compound  space group  system  theory  remark  result
KBOC  R3m  neutral B vacancy (4-fold site), 60 atoms/cell  DD-RSH-CAM  -  calculated E_gap (HOMO-LUMO) 4.906 eV; total magnetic moment per cell 3 Bohr magnetons; largest atomic spin magnetic moment 0.650 Bohr magnetons
Mg2CdHgTe4  I-4  -  PET-OMAD-S (machine-learned potential)  -  cell volume per atom 33.9 Å3/atom
RuAg6IrPd  Imm2  -  PBEsol+DMFT  -  maximum dynamically screened moment of a d shell in the paramagnetic state 1.263 Bohr magnetons; instantaneous d-shell moment (maximum over sites) 1.871 Bohr magnetons; mass enhancement factor 1.766
NbNiSi  Imma  neutral Nb vacancy, 36 atoms/cell  r2SCAN meta-GGA  -  average outward displacement of the defect's nearest neighbors -0.016 Å; largest displacement magnitude among host-lattice atoms 0.115 Å
LaAuSn  F-43m  (110) face, 9.7 Å slab  HSE06 hybrid DFT  -  VBM depth below vacuum 3.52 eV
Hf4ZrSe10  C2/m  neutral Hf vacancy (site 2 of 2), 45-atom cell, from the pure elements  rVV10  doubtful: the cell, or its vacuum, may be too small for this result  defect formation energy 6.09 eV
Pb2CdSTe2  P-3m1  (10-10) face, 11.3 Å slab  vdW-DF-cx  -  calculated minimum vertical band gap 0.321 eV
Pd2NiAu  R-3m  -  r2SCAN meta-GGA  -  lattice parameter a 2.785 Å; c-axis lattice parameter 26.43 Å; mass per unit volume 13.14 g/cm³; ⟨dNN⟩ 2.622 Å; minimum distance between any two atoms 2.567 Å
CsMoTeO6  P312  -  MVS  -  density of states N(E) averaged over approximately EF ± 0.2 eV 0.206 states/eV per atom
Ba2C2Cl  C2/c  -  HSE06 hybrid DFT  doubtful: it includes the strain energy of another functional's geometry  formation energy from the elements -0.85 eV atom⁻¹
Pt4Ni  I4/m  -  r2SCAN meta-GGA  -  formation energy from the elements -0.05 eV atom⁻¹
ZrCoCu2  I4/mmm  neutral Co-on-Cu antisite, 36-atom cell, from the pure elements  DFT (PBEsol)  -  defect formation energy -0.03 eV
CoCu8  I4/mmm  (001) surface, 3.6 Å film  r2SCAN+rVV10  doubtful: the k-mesh, or the interpolation on it, may be too coarse  work function 4.66 eV
TaV2SnS8  P2/m  -  rev-vdW-DF2  -  calculated electronic band gap 0.00 eV
In5Ga2P2As5  Cm  P-site Ge (next to 1 Ga and 3 In), on 1 of 6 sublattice sites  optB86b-vdW  doubtful: it includes the strain energy of another functional's geometry  substitution energy 1.32 eV
A15 Cr3Ge  -  Cr-site Ag, on 1 of 24 sublattice sites  DFT (PBEsol)  -  density of states N(E) averaged over approximately EF ± 0.4 eV 0.824 states/eV per atom
HfTaV2S8  P2/m  -  r2SCAN+D3(BJ)  -  formation energy from the elements -1.32 eV atom⁻¹
lead sesquioxide  Pnma  (001) face, 11.7 Å slab  DFT (PBEsol)  doubtful: the cells may differ in a second way, such as a distortion that only some of them made, so their differences needn't come from the stated change  surface energy per unit area 0.63 J/m^2
MoSi2-type Ti2Pd  -  Pd-site Rh, on 1 of 9 sublattice sites  r2SCAN meta-GGA  -  lattice parameter a 3.099 Å; c-axis lattice parameter 9.898 Å; average distance from the dopant site to its 8 nearest neighbors 2.707 Å; change in cell volume per atom -0.532 %
ordered Cd0.625Hg0.375Te  Cm  -  HSE06 hybrid DFT  -  calculated largest energy gap near the Fermi level 0.635 eV; calculated E_gap (HOMO-LUMO) 0.635 eV
Ru2Al11Pb  Imm2  two dopants in close proximity  HSE06 hybrid DFT  doubtful: it includes the strain energy of another functional's geometry  pair interaction energy E_int (negative values indicate attraction) 0.265 eV
Mn2Ta2O7  C2/m  Ta-site P, on 1 of 6 sublattice sites  r2SCAN meta-GGA  not the ground state  total magnetic moment per cell 30 Bohr magnetons; largest atomic spin magnetic moment 4.390 Bohr magnetons
CsLiTlBi  R3m  (11-20) face, 4.9 Å slab  DFT (PBEsol)  -  VBM depth below vacuum 3.48 eV
Ag2HgGeSSe3  Cm  (010) face, 8.3 Å slab  HISS  -  conduction band minimum below the vacuum level 4.22 eV